Simulation summary

According to BEEF-vdW, a silicon dopant on an antimony site in SnSbTe3 (P2_1/m) (1 in every 8 substituted) has a density of states within about 0.4 eV of the Fermi level of 0.481 states/eV per atom.
According to r2SCAN+D3(BJ), WUC2 (Pnma) has a density of states within about 0.4 eV of the Fermi level of 0.906 states/eV per atom.
According to GW (G₀W₀@r2SCAN), MgCs4P2 (R-3m) has a calculated band gap of 1.47 eV.
According to HSE06 hybrid DFT, a neutral oxygen interstitial in SiO2 (Cmc2_1) (24-atom supercell) has a calculated widest gap near the Fermi level of 6.527 eV and a calculated gap between filled and empty levels of 6.527 eV. In experiments on undoped SiO2 (amorphous), the band gap is 8.9 eV (approximate).
At the TM level, the GaPt2CaSi(100) surface (P4/nmm) (6.2 Å thin film) shows a density of states within about 0.2 eV of the Fermi level of 0.441 states/eV per atom.
At the DFT (PBEsol) level, Al3Cu2NiHf2Sc (Amm2) shows a density of states within about 0.2 eV of the Fermi level of 0.648 states/eV per atom, a shear modulus (Hill average) of 62.78 GPa, a Young's modulus (Hill average) of 162.6 GPa, a Poisson's ratio (Hill average) of 0.295, a longitudinal speed of sound in a polycrystal of 5.251 km/s and a transverse speed of sound in a polycrystal of 2.830 km/s.
According to HSE06 hybrid DFT, the HgLiRbF6(11-20) surface (P312) (8.1 Å thin film) has a calculated band gap of 0.59 eV.
According to DFT (PBEsol), a neutral F vacancy in NbGaF6 (R-3) (32-atom cell) has a calculated widest gap near the Fermi level of 2.846 eV and a calculated gap between filled and empty levels of 0.197 eV.
According to vdW-DF-cx, CoIr7 (Fm-3m) has a density of states within about 0.4 eV of the Fermi level of 1.207 states/eV per atom, a spin polarisation near the Fermi level of 6.27 % and a largest spin moment on one atom of 0.786 μB.
According to vdW-DF2, neutral mercury on the silicon site in Hg2SiTe4 (I-42m) (35-atom simulation cell, with respect to the elemental phases) (remark: doubtful: it includes the strain energy of another functional's geometry) has a formation energy of 1.33 eV.
According to r2SCAN meta-GGA, the Au2GdSi2(100) surface (I4/mmm) (8.5 Å thin film) has a density of states within about 0.2 eV of the Fermi level of 0.400 states/eV per atom, a spin polarisation near the Fermi level of 30.50 % and a largest spin moment on one atom of 7.266 μB.
According to mBEEF, a 2D sheet of Zr2S3Se (Pmn2_1) (1-layer) (remark: doubtful: it includes the strain energy of another functional's geometry) has a formation energy of -1.65 eV per atom.
At the r2SCAN meta-GGA level, the Zn3Ca2(100) surface (P4/mbm) (7.0 Å thin film) shows a calculated band gap of 0.00 eV.
At the PBEsol+DMFT level, a thin (010)-oriented layer of Al3CuRu2 (~12 Å thick ({110} of the parent cubic lattice), outermost Ru replaced by Ir) shows a largest lasting moment of a d shell in the paramagnet of 0.066 μB, a largest instantaneous moment of a d shell of 1.347 μB and a mass enhancement of the quasiparticles of 1.038.
According to GW (G₀W₀@r2SCAN), InTlSc2Se4 (P2/m) has a calculated band gap of 0.81 eV.
At the r2SCAN meta-GGA level, K3Ag2AuAs2 (C2/m) shows a volume of 27.6 Å³ per atom.
According to HISS, Sn4S3Se3Te2 (Pm) has a density of states within about 0.4 eV of the Fermi level of 0.118 states/eV per atom.
According to HSE06 hybrid DFT, the CuAl2-type FeGe2(100) surface (8.7 Å thin film) has a net magnetic moment of 0.80 μB per atom.
According to r2SCAN meta-GGA, the (101) surface of Co2CuAl3 (P4/mmm) (5.4 Å film) (remark: doubtful: the cells may be in different spin or electronic states, so their differences needn't come from the stated change) has a density of states within about 0.2 eV of the Fermi level of 0.320 states/eV per atom.
At the r2SCAN+SOC level, GaZn3Ba (I4mm) shows a density of states within about 0.4 eV of the Fermi level of 0.519 states/eV per atom.
At the r2SCAN meta-GGA level, a silicon dopant on a germanium site in ZnCu2GeS2Te2 (Fmm2) (1 in every 4 substituted) shows a lattice constant a of 7.907 Å, a lattice constant b of 8.081 Å, a lattice constant c of 11.26 Å, a mean distance from the doped site to its 4 nearest neighbours of 2.357 Å and a change in volume per atom of -0.674 %.
According to PBEsol+DMFT, the (110) surface of HfZrRuCo (F-43m) (9.0 Å film) has a calculated band gap of 0.00 eV.
At the DFT-LDA level, FeBa3N3 (P6_3/m) shows a density of states within about 0.4 eV of the Fermi level of 0.420 states/eV per atom and a largest spin moment on one atom of 1.360 μB.
At the r2SCAN meta-GGA level, a phosphorus dopant on a nitrogen site in NbCrCN (P4/mmm) (1 in every 8 substituted) shows a lattice constant a of 3.126 Å, a lattice constant c of 4.335 Å, a mean distance from the doped site to its 6 nearest neighbours of 2.352 Å and a change in volume per atom of 3.053 %.